Calculated properties

cubic yttrium oxide, complex formed by Hf at the Y position and N at the O position, charge -1, spin 1/2, on the Y site with 6 O at a mean 2.28 Å, about C1 symmetry, nucleus: Y with 6 O at 2.25 to 2.38 Å, 3.8 Å from the atom with the most spin | HSE (remark: hardly checked against measurements for such a metal; the orbital term is left out, and may be large; the isotropic part lacks core polarization) | ⁸⁹Y Fermi contact coupling a_iso: -22.1 MHz | Y-89 axial HFCC b (A∥ = a_iso + 2b): -2.61 MHz